r2SCAN+rVV10 with HSE06 band edges gives the Hf_{Zn} defect in tetragonal MgZnSe₂ (space group P4̄m2) (ordered alloy) a q_max (stable charge states) of 2 e and a q_min (lowest stable charge state) of 0.00 e.
hybrid DFT (HSE06) gives the Cr_{Zn} defect in sphalerite (ZnS) (remark: this method missed its lab check) a q_max (stable charge states) of 1 e and a q_min (lowest stable charge state) of -1 e.
hybrid DFT (HSE06) gives interstitial C in InAl3P4 (space group P-43m) (an ordered alloy) (remark: a lower state may be missing; a charge may not be stable; this method missed its lab check) a q_max (stable charge states) of 2 e and a q_min (lowest stable charge state) of -2 e.
hybrid DFT (HSE06) predicts that the Na_{Zn} defect in ordered inverse spinel Zn₂SnO₄ (space group P4₁22) (site 4a, first coordination shell 6 × O, average site–O distance 2.12 Å) (remark: a lower state may be missing; the carriers may be the host's own; a charge may not be stable; a further charge may be stable; not checked against measurements) has a q_max (stable charge states) of 1 e.
hybrid DFT (HSE06) gives the Se_{F} defect in rutile MgF₂ (space group P4₂/mnm) (remark: a further charge may be stable; the carriers may be the host's own; a charge may not be stable; not checked against measurements) a q_max (stable charge states) of 5 e.
DD-RSH-CAM predicts that the Bᵢ defect in cubic Ga₃AlP₄ (space group P4̄3m) (ordered alloy) (remark: a lower state may be missing; this method missed its lab check) has a q_max (stable charge states) of 3 e and a q_min (lowest stable charge state) of -1 e.
DD-RSH-CAM predicts that the Ag_{Al} defect in cubic Al₄Sb₃As (space group P4̄3m) (ordered alloy) has a q_max (stable charge states) of 0.00 e and a q_min (lowest stable charge state) of -2 e.
r2SCAN with HSE06 band edges predicts that the Ba_{Ga} defect in GaP (remark: this method missed its lab check) has a q_max (stable charge states) of 1 e and a q_min (lowest stable charge state) of -1 e.
hybrid DFT (HSE06) gives the Fe_{Be} defect in wurtzite BeO (space group P6₃mc) (remark: a charge may not be stable; the carriers may be the host's own; this method missed its lab check) a q_max (stable charge states) of 2 e.
DD-RSH-CAM predicts that the Siᵢ defect in rhombohedral Bi₂Te₃ (space group R3̄m) (remark: a lower state may be missing; a charge may not be stable; this method missed its lab check) has a q_max (stable charge states) of 4 e.
DD-RSH-CAM gives the Bi_{Se} defect in orthorhombic Sb₂Se₃ (Wyckoff position 4c, coordinated by 3 Sb at an average distance of 2.87 Å) (remark: a lower state may be missing; this method missed its lab check) a q_max (stable charge states) of 1 e.
DD-RSH-CAM gives Si on S's site in galena (PbS) (space group Fm-3m) (remark: a further charge may be stable; this method missed its lab check) a q_max (stable charge states) of 0.00 e and a q_min (lowest stable charge state) of -2 e.
r2SCAN with HSE06 band edges gives interstitial P in MgZn7Se8 (space group F-43m) (an ordered alloy) (remark: a lower state may be missing; the guest may have taken a host atom's site; a charge may not be stable; a further charge may be stable) a q_max (stable charge states) of 3 e.
hybrid DFT (HSE06) predicts that the I_{Se} defect in rock-salt PbSe (remark: a further charge may be stable; this method missed its lab check) has a q_max (stable charge states) of 1 e and a q_min (lowest stable charge state) of 0.00 e.
DD-RSH-CAM predicts that Au on Mg's site in MgZnO2 (space group Pmc21) (an ordered alloy) (remark: a further charge may be stable; this method missed its lab check) has a q_max (stable charge states) of 3 e and a q_min (lowest stable charge state) of -1 e.
DD-RSH-CAM gives Sn on Ge's site in alpha-quartz GeO2 (space group P3121) (remark: a further charge may be stable) a q_max (stable charge states) of 1 e.
hybrid DFT (HSE06) gives the Mo_{Ga} defect in cubic GaAl₃P₄ (space group P4̄3m) (ordered alloy) a q_max (stable charge states) of 1 e and a q_min (lowest stable charge state) of -1 e.
r2SCAN with HSE06 band edges predicts that the Re_{Sr} defect in tausonite (SrTiO₃) (remark: a further charge may be stable) has a q_max (stable charge states) of 5 e and a q_min (lowest stable charge state) of 0.00 e.
hybrid DFT (HSE06) gives the I_{Se} defect in ZnSe (remark: a further charge may be stable; this method missed its lab check) a q_max (stable charge states) of 1 e and a q_min (lowest stable charge state) of 0.00 e.
DD-RSH-CAM predicts that Ti on Al's site in InAlP2 (space group P-4m2) (remark: this method missed its lab check) has a q_max (stable charge states) of 1 e and a q_min (lowest stable charge state) of -1 e.
hybrid DFT (HSE06) gives the Ir_{Sc} defect in monoclinic ScAl₇N₈ (space group Cm) (ordered alloy) a q_max (stable charge states) of 2 e.
hybrid DFT (HSE06) predicts that the Ca_{Zr} defect in zircon-type ZrSiO₄ (remark: a further charge may be stable) has a q_max (stable charge states) of 0.00 e and a q_min (lowest stable charge state) of -2 e.
DD-RSH-CAM predicts that the Cl_{As} defect in cubic InAl₃As₄ (space group P4̄3m) (ordered alloy) has a q_max (stable charge states) of 2 e and a q_min (lowest stable charge state) of 0.00 e.
hybrid DFT (HSE06) gives the Niᵢ defect in CuAu-ordered GaAlAs₂ (space group P4̄m2) (ordered alloy) (remark: a lower state may be missing; this method missed its lab check) a q_max (stable charge states) of 1 e and a q_min (lowest stable charge state) of 0.00 e.
hybrid DFT (HSE06) gives the Mn_{Nb} defect in ferroelectric LiNbO₃ (remark: a further charge may be stable; this method missed its lab check) a q_max (stable charge states) of 2 e.
DD-RSH-CAM predicts that the Ir_{Al} defect in cubic AlP has a q_max (stable charge states) of 2 e and a q_min (lowest stable charge state) of -1 e.
hybrid DFT (HSE06) gives the Hᵢ defect in hexagonal MoTe₂ a q_max (stable charge states) of 1 e and a q_min (lowest stable charge state) of 0.00 e.
r2SCAN with HSE06 band edges gives the Sr_{Al} defect in cubic Al₈SbAs₇ (space group F4̄3m) (ordered-alloy host, Wyckoff position 16e, coordinated by 4 As atoms (mean bond length 2.48 Å)) (remark: a further charge may be stable; this method missed its lab check) a q_max (stable charge states) of 0.00 e and a q_min (lowest stable charge state) of -1 e.
r2SCAN with HSE06 band edges gives the W_{La} defect in cubic La₂O₃ (space group Ia3̄) (Wyckoff position 24d, coordinated by 6 O at an average distance of 2.45 Å) a q_max (stable charge states) of 3 e.
DD-RSH-CAM predicts that the Cd_{As} defect in monoclinic As₂Se₃ (Wyckoff position 4e, coordinated by 3 Se at 2.42 Å on average) (remark: a charge may not be stable; this method missed its lab check) has a q_max (stable charge states) of 3 e.
hybrid DFT (HSE06) gives the K_{Sb} defect in stibnite Sb₂S₃ (space group Pnma) (Wyckoff position 4c, coordinated by 6 S at an average distance of 2.84 Å) (remark: a further charge may be stable) a q_max (stable charge states) of 0.00 e and a q_min (lowest stable charge state) of -2 e.
DD-RSH-CAM gives the Sr_{W} defect in monoclinic WO₃ (space group P2₁/c) (remark: a further charge may be stable) a q_max (stable charge states) of 4 e and a q_min (lowest stable charge state) of -4 e.